Calculations on an unsupported 7-cation-layer Hf0.5Zr0.5O2 (011) slab cleaved from the monoclinic P21/c phase (Hf and Zr in alternate planes, bare) with r²SCAN on r²SCAN+rVV10 geometries (remark: not checked against measurements) yield a surface energy (mean of both faces) of 1.80 J m-2, a ΔE vs. bulk monoclinic (P21/c) of 603.3 meV per cation and an absolute electrostatic potential energy difference between the vacuum regions on either side of the slab of 0.40 eV. Calculations on an unsupported 8-cation-layer HfO2 (011) slab cleaved from the monoclinic P21/c phase (at +1.5% biaxial strain, bare) with PBEsol on r²SCAN+rVV10 geometries (remark: not checked against measurements) yield a surface energy (mean of both faces, relative to the equally strained crystal) of 1.57 J m-2, an energy with respect to strain-free monoclinic bulk (P21/c) of 484.6 meV per cation, a relative energy of the identically strained bulk counterpart (unstrained monoclinic P21/c bulk taken as zero) of 13.4 meV per cation and an absolute electrostatic potential energy difference between the vacuum regions on either side of the slab of 0.00 eV. With LDA on r²SCAN+rVV10 geometries, we obtain for a free-standing (001) slab of polar orthorhombic (Pca21) ZrO2 with 6 cation layers (polar axis c, with 1 × (O replaced by N on the positive face and H⁺ added on the negative face) per 27 Å² cell) (remark: not checked against measurements) a surface energy (mean of both faces, relative to the crystal and free NH3 and H2O at 0 K) of 2.34 J m-2, an energy above the monoclinic bulk (space group P21/c), with NH3 and H2O referenced to the free molecules at 0 K of 690.9 meV per cation and a parent bulk phase energy with the monoclinic (P21/c) bulk set to zero of 40.1 meV per cation. Calculations on an unsupported w-AlN(0001) film (P6_3mc, 4 cation layers) (2×2 cell, with 3 × (OH⁻ added on the positive face and H⁺ added on the negative face) per 33 Å² cell) with HSE06 on r²SCAN+rVV10 geometries (remark: not checked against measurements) yield a surface energy (mean of both faces, relative to the crystal and free H2O at 0 K) of -0.06 J m-2 and a total energy referenced to the bulk P63mc wurtzite crystal and isolated H2O molecules (T = 0 K) of -16.1 meV per cation. Calculations on a freestanding TiO2 thin film with (110) surfaces and 6 cation layers derived from the orthorhombic α-PbO2-type structure (Pbcn) (indexed on a 4.5 × 5.5 × 4.9 Å cell, bare) with LDA on r²SCAN+rVV10 geometries (remark: not checked against measurements) yield a surface energy (mean of both faces) of 1.20 J m-2 and an absolute electrostatic potential energy difference between the vacuum regions on either side of the slab of 0.01 eV. With r²SCAN+rVV10, we obtain for a free-standing (100)-cut membrane of rutile-structured SnO2 (P42/mnm) comprising 4 cationic layers (bare) (remark: not checked against measurements) a surface energy (mean of both faces) of 1.68 J m-2, an energy relative to bulk rutile (P42/mnm) of 795.7 meV per cation and an absolute electrostatic potential energy difference between the vacuum regions on either side of the slab of 0.01 eV.